DFT results

compound; symmetry; system; method; remark; ΔE_sub [eV]
copper; Fm-3m, No. 225; zinc on a lattice site (Zn_Cu), substituted fraction x = 1/27; PET-OMAD-S (machine-learned potential); -; -0.3
beryllium bromide; P3121, No. 152; aluminum dopant on a beryllium site (Al_Be), substituted fraction x = 1/9; MACE-MPA-0+D3(BJ) (machine-learned potential); -; 0.4
Nb1 Te4 W1; P-6m2, No. 187; antimony dopant on a niobium site (Sb_Nb), substituted fraction x = 1/4; r2SCAN+rVV10; doubtful: it includes the strain energy of another functional's geometry; 2.8
chalcopyrite CdSiAs2; I-42d; In substituting for Cd, 1 in 8; r²SCAN; -; 0.8
Ir1 Ni3 Si4; Pm, No. 6; arsenic dopant on a silicon site (As_Si) (site 4 of 4), substituted fraction x = 1/16; PBEsol; -; 0.8
zirconium carbosulfide MAX phase; P63/mmc, No. 194; selenium dopant on a sulfur site (Se_S), substituted fraction x = 1/8; LDA; doubtful: it includes the strain energy of another functional's geometry; 1.0
coesite (silica); -; boron dopant on a silicon site (B_Si) (site 2 of 2), substituted fraction x = 1/8; SevenNet-l3i5 (machine-learned potential); -; 4.1
Al1 Ga3 In2 Sb6; Pmm2, No. 25; tellurium dopant on an antimony site (Te_Sb) (site 2 of 4), substituted fraction x = 1/12; PBE; doubtful: it includes the strain energy of another functional's geometry; -0.1
β-NaFeO2-type magnesium silicon nitride; -; sulfur dopant on a nitrogen site (S_N) (site 1 of 2), substituted fraction x = 1/16; PBE; doubtful: it includes the strain energy of another functional's geometry; 3.7
Al1 Ga1 O3; R3c, No. 161; tin dopant on an aluminum site (Sn_Al), substituted fraction x = 1/8; PBE; doubtful: it includes the strain energy of another functional's geometry; 5.9
dititanium carbide; C2/m, No. 12; boron dopant on a carbon site (B_C), substituted fraction x = 1/12; PBE; -; 1.2
IrCu6Al; P4/mmm; Ru substituting for Ir, 1 in 4; PBE; -; 0.6
C1 Se1 Ti1 Zr1; R3m, No. 160; tellurium dopant on a selenium site (Te_Se), substituted fraction x = 1/7; RPBE; doubtful: it includes the strain energy of another functional's geometry; 1.4
Bi1 Sb1 Se2 Te1; -; iodine dopant on a tellurium site (I_Te) in a sheet, substituted fraction x = 1/7; LDA; doubtful: it includes the strain energy of another functional's geometry; -0.1
Mo2 S1 Te3; P3m1, No. 156; arsenic dopant on a tellurium site (As_Te) (site 2 of 3), substituted fraction x = 1/12; vdW-DF2; doubtful: it includes the strain energy of another functional's geometry; 0.6
Mg1 O3 Zn2; I-4m2, No. 119; aluminum dopant on a magnesium site (Al_Mg), -2.4% biaxial strain in the (001) plane, 1/5 doping; PBEsol; -; -0.4